When Zr2LaKO6 (space group I-42m) is calculated with revTPSS, the average electron effective mass is 2.86 m₀.
We ran DFT-PBEsol on InGa3Al2N6 (space group Pm) (-1% uniaxial strain along [010]) and found that its average electron effective mass is 0.18 m₀.